Calculated properties

| crystal | symmetry | case | method | result |
|---|---|---|---|---|
| NiPt₃La₂Si₄ | C222, orthorhombic | As on the Si site (As_Si) (site 2 of 3), 1 in 12 | BEEF-vdW | near-Fermi-level density of states (DOS, window half-width ≈ 0.4 eV) 0.554 states/eV per atom |
| AuPd₆Pt | P4/mmm, tetragonal | Ir on the Pt site (Ir_Pt), 1 in 4 | hybrid DFT (HSE06) | near-Fermi-level density of states (DOS, window half-width ≈ 0.4 eV) 1.001 states/eV per atom |
| V₄SbSe₈ | I4̄m2, tetragonal | - | hybrid DFT (HSE06) | near-Fermi-level density of states (DOS, window half-width ≈ 0.4 eV) 0.172 states/eV per atom; spin polarization near the Fermi level 26.92 %; maximum site-projected spin moment 1.958 μB |
| InIrO₄ | P2₁/c, monoclinic | - | MS0 | near-Fermi-level density of states (DOS, window half-width ≈ 0.4 eV) 0.490 states/eV per atom |
| MnPd12Au3 | P4/mmm | Zn substituting for Pd (site 5 of 5), 1 in 24 | r2SCAN+rVV10 | near-Fermi-level density of states (DOS, window half-width ≈ 0.4 eV) 0.925 states/eV per atom; spin polarization near the Fermi level -7.44 %; maximum site-projected spin moment 4.262 μB |
| MoTa₂HfC₄ | I4̄m2, tetragonal | Sn on the Ta site (Sn_Ta) (site 1 of 2), 6.25% Sn | DFT (PBEsol) | near-Fermi-level density of states (DOS, window half-width ≈ 0.4 eV) 0.356 states/eV per atom |
| Ca₃Sr₇ | P1̄, triclinic | - | DFT (r2SCAN) | near-Fermi-level density of states (DOS, window half-width ≈ 0.4 eV) 1.165 states/eV per atom |
| Cr₉W₂Mo₂ | R3m, rhombohedral | - | optB88-vdW | near-Fermi-level density of states (DOS, window half-width ≈ 0.4 eV) 1.188 states/eV per atom |